Computed values

Crystal  System  Functional  Remark  Result
amorphous InGaZnO4 with 6.9 OH per nm²  reaction O-H* + O-ZrCl3* → (O)2ZrCl2* + HCl (later ligand exchange; following O-H* + ZrCl4 → O-ZrCl3* + HCl; the grafted Zr is bonded to one O and one OH of the surface), 1.16 nm² cell  HSE06-D3(BJ)//r2SCAN+rVV10  r2SCAN+rVV10 missed its lab check on barriers; a higher saddle may lie on the way; a lower path may exist; no saddle was found; one patch of a glass that a learned potential made  activation barrier 1.49 eV
hydroxylated wurtzite ZnO(0001), with 5.6 bridging OH per nm²  reaction O-H* + O-ZnEt* → (O)2Zn* + C2H6 (later ligand exchange; following O-H* + ZnEt2 → O-ZnEt* + C2H6; the grafted Zn is bonded to one O and one OH of the surface), 1.08 nm² cell  rev-vdW-DF2//r2SCAN+rVV10  r2SCAN+rVV10 missed its lab check on barriers; may be largely strain; the polar slab has an unscreened field  activation barrier 1.37 eV; reverse barrier (from the adsorbed products) 0.70 eV
Si(100)-(2×1) with mixed OH/H termination, one OH and one H on every dimer, all OH on a common side of the row  etch step (*Si)2(*SiH)Si(OH) + HCl(g) → (*Si)2(*SiH)SiCl + H2O(g) (HCl replacing OH), 1.18 nm² cell  rev-vdW-DF2//r2SCAN+rVV10  r2SCAN+rVV10 missed its lab check on barriers  activation barrier (from the adsorbed state) 0.53 eV; transition-state energy (relative to the separated reactants) 0.02 eV; reverse barrier (from the adsorbed products) 0.67 eV
clean TiN (100) facet  reaction Mo(cht)(CO)3 → C10H7MoO3* + H* (by C-H scission, on the surface's metal atoms; Mo(cht)(CO)3 = tricarbonyl(cycloheptatriene)molybdenum) at a full inhibitor layer of butylphosphonic acid (bound by BuPO3H2 → PC4H10O3* + ½ H2; 5.6 per nm²), less one molecule per cell,, 1.78 nm² cell  optB88-vdW//r2SCAN+rVV10  not checked against measurements; from a constrained structure, not a true saddle; its electronic state is in doubt  activation barrier (from the adsorbed state) 4.48 eV